{"formula": "electron-induced ion-pair dissociation of gaseous B2Br4 into BBr2⁺ and BBr2⁻", "case": "parent molecule: diboron tetrabromide", "xc": "PBE0-D3(BJ)//ωB97X-D3(BJ)", "remark": "not checked against measurements", "E_th (thermochemical, 0 K) [eV]": 9.97}
{"formula": "gas-phase dissociative ionization e⁻ + AlMe2(vinyl) → AlMe(vinyl)⁺ + CH3 + 2 e⁻", "xc": "B2GP-PLYP-D3(BJ)//ωB97X-D3(BJ)", "remark": "not checked against measurements", "E_th (thermochemical, 0 K) [eV]": 9.63}